DFT results

At the HSE06-D3(BJ)//r2SCAN+rVV10 level, the etch step F2(g) → F (on a further Si and a further Si) + F (on a further Si), with the surface's Si-Si and Si-Si parted (the first reaction of F2 near the Si-O back bond of (*O)(*Si)(*SiH)SiH; O inserted in one of its back bonds) on H/Si(100)-(2×1) with H-Si-Si-H dimers (1.18 nm² supercell) (remark: not checked against measurements) shows a product energy relative to the separated reactants of -5.23 eV.
At the rev-vdW-DF2//r2SCAN+rVV10 level, the removal of one surface atom as Ag(g) on clean Ag(111) surface after uptake of 6.9 Cl atoms/nm² (surface unit cell of 0.86 nm²) (remark: not checked against measurements; an upper bound) shows a ΔE$_{removal}$ at the most favorable site found, with any ligands drawn from the surface of 2.79 eV.
According to transition-state theory on r2SCAN+rVV10, the reaction MoOCl4 → MoOCl3* + Cl* at a full inhibitor layer of trimethoxy(propyl)silane (bound by Si(nPr)(OMe)3 → SiC5H13O2* + CH2O* + ½ H2; 2.0 per nm²) on bare W(110) (1.48 nm² cell, gas at 10 Pa) (remark: not checked against measurements; each molecule is taken to wait as the bound ion; the adsorbed precursor is ionized, so this holds only at about one per cell; the inhibitors move aside, over an unknown barrier; with estimated vibrations) has an Arrhenius E$_a$ of the reaction from the adsorbed state at 400 °C of 0.50 eV, a base-10 logarithm of the Arrhenius A factor for reaction from the adsorbed precursor state in s⁻¹ at 400 °C of 11.8, a log10 of the surface reaction rate constant relative to the adsorbed state, k in s⁻¹, T = 400 °C of 8.1 and a log10(forward TOF / s⁻¹) at 400 °C, without the back reaction of 4.1.
At the ωB97X-D3(BJ) level, gaseous ZnEt(OiPr) (name: ethyl(isopropoxo)zinc) shows a ZPVE of 4.443 eV.